DFT results

When a free-standing (011) slab of polar orthorhombic (Pca21) ZrO2 with 6 cation layers (P ∥ c, OH⁻(ads) on the P+ face and H⁺(ads) on the P− face, 1 of each per 38 Å² cell) is calculated with one-shot HSE06 on r²SCAN+rVV10 orbitals and geometries (remark: this method missed its lab check; sensitive to the arrangement of H; the k-mesh can miss a band edge), the ionisation energy (from the bulk band edge, polarization's positive face) is 7.97 eV and the ionisation energy (from the bulk band edge, polarization's negative face) is 6.94 eV.
When a free-standing (111) film of 5 cation layers cut from polar orthorhombic (Pca21) Hf0.5Zr0.5O2 (polar axis c, Hf and Zr in alternate planes, with 4 × (O replaced by NH) on each face per 45 Å² cell) is calculated with r²SCAN+rVV10 (remark: not checked against measurements; sensitive to the arrangement of H; the k-mesh can miss a band edge), the ionisation energy (polarization's positive face) is 3.58 eV, the ionisation energy (polarization's negative face) is 5.30 eV, the electron affinity (polarization's positive face) is 1.02 eV, the electron affinity (polarization's negative face) is 2.74 eV and the theoretical band gap (counting any surface states) is 2.56 eV.
When a free-standing (011) slab of polar orthorhombic (Pca21) HfO2 with 8 cation layers (polarization axis c, +3% applied biaxial strain, 1 OH⁻ bound to the positively poled surface and as many H⁺ to the negatively poled one per 39 Å² cell) is calculated with one-shot HSE06 on r²SCAN+rVV10 orbitals and geometries (remark: not checked against measurements; sensitive to the arrangement of H; the k-mesh can miss a band edge), the ionisation energy (polarization's positive face) is 7.75 eV, the ionisation energy (polarization's negative face) is 5.95 eV, the electron affinity (polarization's positive face) is 3.07 eV, the electron affinity (polarization's negative face) is 1.26 eV and the theoretical band gap (counting any surface states) is 4.69 eV.
We ran r²SCAN+rVV10 on a free-standing (10-10) film of 6 cation layers cut from wurtzite (P63mc) GaN (bare) (remark: not checked against measurements; the k-mesh can miss a band edge) and found that its ionisation energy (mean of both faces) is 5.92 eV, its electron affinity (mean of both faces) is 3.95 eV and its theoretical band gap (counting any surface states) is 1.97 eV.
When a free-standing (010) film of 8 cation layers cut from brookite (Pbca) TiO2 (indexed on a 9.2 × 5.4 × 5.1 Å cell, bare) is calculated with r²SCAN+rVV10 (remark: the same calculation in HSE06 missed its lab check; the k-mesh can miss a band edge), the ionisation energy (from the bulk band edge, mean of both faces) is 7.45 eV.